Computed values

Task: estimate the DFT-r2SCAN result for a neutral vacant sulfur site (Va_S) in KBa4SiS4 in Pban.
Answer: change of the net moment by a vacancy 0.97 μB

Q: What does DFT-r2SCAN give for a neutral vacant magnesium site (Va_Mg) in LiLa3Mg2Ag3As6 in P31m?
A: The change of the net moment by a vacancy is 0.00 μB.

Task: estimate the DFT-r2SCAN result for a neutral vacant oxygen site (Va_O) in Dy2O3 in Ia-3 (remark: 4f moments left out).
Answer: change of the net moment by a vacancy 0.00 μB

Task: estimate the r2SCAN+rVV10 result for a neutral vacant cadmium site (Va_Cd) in Cd4Te3S in R3m.
Answer: change of the net moment by a vacancy 0.00 μB